Calculated properties

| crystal | symmetry | functional | density of states within about 0.2 eV of the Fermi energy [states/eV per atom] |
|---|---|---|---|
| plumbic iodide | No. 215 | SCAN | 0.731 |